| Crystal | Case | Method | Remark | Adsorbate binding energy E<sub>b</sub> (more negative = stronger binding) [eV] |
|---|---|---|---|---|
| trimethylsiloxy-functionalized α-cristobalite SiO<sub>2</sub>(101) (2.4 OSiMe3 and 2.4 OH per nm²) with adsorbed TiBr<sub>4</sub> | adsorbed without dissociation, 0.61/nm² | RPBE-D3//r2SCAN+rVV10 | not checked against measurements; distant slab atoms move, so it may depend on the cell's size; one of several forms of this termination | -0.33 |
| Sn(NMe2)4 adsorbed on Si(100)-(2×1), with one OH and one H on each dimer, and every OH on the same side of the row | adsorbed without dissociation, 0.85/nm² | HSE06-D3//r2SCAN+rVV10 | not checked against measurements; at best metastable, as a reacted form is lower in r2SCAN+rVV10 | -1.22 |